DFT results

Within PBEsol, BaMgAsBr (space group P4/nmm, tetragonal) (remark: without LO-TO splitting) is found to have a top optical phonon of 267 cm⁻¹.
Within LDA, Ba2V2Se2OF2 (space group I4/mmm) (remark: not the ground state; doubtful: it relaxed to a cell whose proportions differ from the given one's by over 8%) is found to have a net moment of 0.00 μB per atom.
Mg6ZnO7 (space group R-3m, rhombohedral) was studied in PET-OMat-S (machine-learned potential), where its bulk modulus equals 154 GPa.
ZnSiN2 (space group R-3m, rhombohedral) was studied in PET-MAD-S 1.6 (machine-learned potential), where its elastic constant C44 equals 50.32 GPa, its Poisson's ratio (Hill average) equals 0.298, its longitudinal speed of sound in a polycrystal equals 8.254 km/s, its transverse speed of sound in a polycrystal equals 4.426 km/s and its elastic Debye temperature equals 721.1 K.
WMoRu5Ag (space group Amm2, orthorhombic) was studied in SevenNet-0 (machine-learned potential), where its shear modulus (Hill average) equals 43.89 GPa, its Young's modulus (Hill average) equals 124.7 GPa, its Poisson's ratio (Hill average) equals 0.421, its longitudinal speed of sound in a polycrystal equals 5.126 km/s, its transverse speed of sound in a polycrystal equals 1.894 km/s and its elastic Debye temperature equals 258.7 K.
Within HSE06, Mn3Pb (space group Fm-3m, cubic) (remark: not the ground state) is found to have a calculated band gap of 0.00 eV.
MgSc2Hf (space group P4/mmm, tetragonal) was studied in r²SCAN, where its lowest optical phonon at the zone centre (negative if imaginary) equals 135.6 cm⁻¹.
Ti3VC2P2 (space group P3m1, trigonal) was studied in MS1, where its calculated band gap equals 0.00 eV.
AgAlSiTe4 (space group I-4, tetragonal) was studied in DSH, where its calculated band gap equals 1.98 eV.
Al2Ga2TeSe2S (space group Pm) was studied in rVV10, where its hole mass (harmonic mean over directions) equals 0.310 m_e, its shear modulus (Hill average) equals 15.96 GPa, its Young's modulus (Hill average) equals 40.53 GPa, its highest zone-centre vibration of the computed cell equals 376.1 cm⁻¹, its energy of mixing from Ga4TeSe2S and Al4TeSe2S in the Pm structure equals -28.57 meV/atom and its Poisson's ratio (Hill average) equals 0.270.
YSc3In2N6 (space group P3m1, trigonal) (ε_biax = +3% in the (10-10) plane) was studied in PET-OMat-S (machine-learned potential), where its lowest optical phonon at the zone centre (negative if imaginary) equals 56.50 cm⁻¹.
Within PBEsol, Mg2C3 (space group Pnnm, orthorhombic) (ε_biax = -3.6% in the (001) plane) is found to have a static permittivity of 10.2.
Within HSE06+BSE, CuAlCl4 (space group I-4) is found to have a binding energy of the lowest direct exciton of 1.405 eV, an energy of the lowest bright exciton of 3.290 eV and a refractive index at 589 nm with excitons of 1.781.
Within r2SCAN+rVV10, SnPb2O4 (space group P1) is found to have a density of 8.052 g/cm³, a mean distance to the nearest neighbour of 2.103 Å, a lattice constant a of 5.062 Å, a lattice constant b of 5.844 Å, a lattice constant c of 8.379 Å and a mean distance from Sn to its 3 nearest neighbours of 2.062 Å.
B2CTe (space group I-42d, tetragonal) was studied in HSEsol, where its calculated band gap equals 0.87 eV.
BaSF6 (space group C2, monoclinic) was studied in LMBJ, where its calculated smallest direct gap equals 6.251 eV.
LiCu2BiS4 (space group I-42m, tetragonal) (ε_biax = +0.75% in the (001) plane) was studied in PBEsol (remark: without LO-TO splitting), where its top optical phonon equals 410 cm⁻¹.
Within r2SCAN+D3(BJ), WMo3Se8 (space group P-6m2, hexagonal) is found to have a volume of 20.5 Å³ per atom.
Bi4P2Se3 (space group P-3m1) was studied in r2SCAN+D3(BJ), where its energy of formation equals -0.20 eV per atom.
CsBiN (space group C2/m, monoclinic) (ε_biax = +2% in the (010) plane) was studied in r2SCAN+SOC, where its density of states within about 0.2 eV of the Fermi level equals 0.589 states/eV per atom, its energy relative to the unstrained cell equals 1.597 meV/atom and its mean in-plane stress, positive in tension equals 0.305 GPa.
NiCu2 (space group I4/mmm, tetragonal) (-2.4% strain applied along the [110] axis) was studied in AM05, where its lowest optical phonon at the zone centre (negative if imaginary) equals 159.3 cm⁻¹.
ScGa2N3 (space group Imm2, orthorhombic) was studied in PBEsol, where its energy of formation equals -0.90 eV per atom.
Within HSE06, ZrTi3C4 (space group I4/mmm) is found to have an energy of formation of -0.94 eV per atom.
Within PBEsol, IrAlCu6 (space group P4/mmm, tetragonal) is found to have a lowest optical phonon at the zone centre (negative if imaginary) of 118.2 cm⁻¹, a resistivity from phonons at 300 K (in the basal plane) of 7.053 μΩ cm, a resistivity from phonons at 300 K (along c) of 8.847 μΩ cm, an electron-phonon coupling constant λ of 0.147 and an electrons' mean free path at 300 K of 20.20 nm.